Calculated properties

NdRh2Si2 (I4/mmm), (100) surface, 6.0 Å film by GGA-PBEsol => density of states within about 0.2 eV of the Fermi level 0.657 states/eV per atom
rhombohedral Hg5 S1 Se4 (#160), (11-20) surface plane, thickness t = 4.3 Å by WC => electron affinity 4.22 eV
cubic Al1 B3 N4 (#215) by PBE+D3(BJ) => energy of mixing from BN and AlN in the F-43m structure 291.6 meV/atom
orthorhombic Ba1 O1 S1 Zn1 (#63), (100) surface plane, thickness t = 7.8 Å by GGA-PBEsol => surface energy 0.77 J/m2
hexagonal C1 S1 Ti1 W1 (#187), neutral S vacancy (V_S) (next to 6 W), 32-atom simulation cell by GGA-PBEsol => mean outward shift of the defect site's first shell of neighbours 0.001 Å, largest shift of a host atom 0.079 Å
orthorhombic Co1 Ge1 Ni1 Si1 (#26), (010) surface plane, thickness t = 11.5 Å by GGA-PBE (remark: doubtful: it includes the strain energy of another functional's geometry) => surface energy 2.17 J/m2
orthorhombic C5 Hf1 Mo1 Nb2 Ta1 (#44) by GGA-PBE => volume 11.3 Å³/atom
hexagonal Ga1 Ti2 (#194), (10-10) surface plane, thickness t = 3.9 Å by GGA-PBEsol => mean distance to the nearest neighbour 2.585 Å, distance between the film's outermost nuclei 2.571 Å, shortest distance between two atoms 2.531 Å